{"formula": "Li1 Nb1 Rh1 Tl1", "sg": "F-43m", "xc": "BLYP", "B0 [GPa]": 116}
{"formula": "Bi1 K2 Li1", "sg": "Cmcm", "xc": "r2SCAN", "B0 [GPa]": 14}